We ran DFT-LDA on As2S3O2 (space group C2/c) (remark: doubtful: it includes the strain energy of another functional's geometry) and found that its ΔEf is -0.37 eV/atom. When Ti4FeCo3 (space group I4/mmm) (I4/mmm-ordered, unlike-pair fraction 50%) is calculated with PET-OMat-S (machine-learned potential), the ΔEf is -0.40 eV/atom. When NaTaO2 (space group P6_3/mmc) is calculated with DFT (PBEsol), the ΔEf is -2.30 eV/atom. When In2Al4As5P (space group P3m1) is calculated with WC, the ΔEf is -0.35 eV/atom. We ran HSE06 hybrid DFT on ordered Hg0.5Zn0.5SnSb2 (space group Aem2) (remark: doubtful: it includes the strain energy of another functional's geometry) and found that its ΔEf is -0.05 eV/atom. When C7H5N (space group Pc) is calculated with DFT-LDA (remark: doubtful: it includes the strain energy of another functional's geometry), the ΔEf is 0.19 eV/atom. When chalcopyrite BeCN2 (space group I-42d) is calculated with RPA@r2SCAN, the ΔEf is -0.45 eV/atom. We ran PET-MAD-S 1.6 (machine-learned potential) on Cs2PbBr4 (space group C2/m) and found that its ΔEf is -1.76 eV/atom. We ran MACE-MPA-0 (machine-learned potential) on CeSn (space group Pm-3m) and found that its ΔEf is -0.51 eV/atom. When SrNi2Ga2 (space group I4/mmm) is calculated with r2SCAN meta-GGA, the ΔEf is -0.40 eV/atom. When C2H10N2OSe3W (space group P2_1/c) is calculated with rVV10, the ΔEf is -0.40 eV/atom. We ran LAK on ordered Ba0.5Sr0.5ZrO3 (space group Pmma) (Pmma-ordered, unlike-pair fraction 33%) (remark: doubtful: it includes the strain energy of another functional's geometry) and found that its ΔEf is -3.65 eV/atom.